Simulation summary

crystal	case	method	remark	O 1s binding energy (referenced to the vacuum level of the adsorbate-free surface, calibrated to one measured line) [eV]	O 1s CLS relative to the substrate component [eV]
α-cristobalite SiO2(101) with 4.9 Q³ silanols/nm²	O atom (in Cl3H2HfO3Si; bonded to H and Si; accepting an H bond from O, donating an H bond to O; one of 2 alike) of the adsorbed product of the step Si-O-H* + HfCl4 → Si-O-HfCl3* + HCl (earlier: SiCl4 binds at O-H and loses Cl as HCl, then H2O replaces the grafted group's Cl with OH, releasing HCl (three times)), surface concentration Γ = 0.61 nm⁻²	HSE06 ΔSCF on r2SCAN+rVV10 geometries	its lab check passed, but had no case like this; the product may have lower forms	537.94	-0.01